We ran BEEF-vdW on a neutral Ta vacancy in TaIrRhZn [I-4m2] (32-atom cell) and found that its density of states within about 0.4 eV of the Fermi level is 0.403 states/eV per atom.